DFT results

When RhF on Al/Rh-terminated RhAl(110) is calculated with rev-vdW-DF2, the d$_{min}$(Rh–Al), adsorbate Rh to surface Al is 2.34 Å, the shortest Rh(adsorbate)–Rh(surface) bond length is 2.70 Å and the adsorbate Rh–F bond length is 1.89 Å.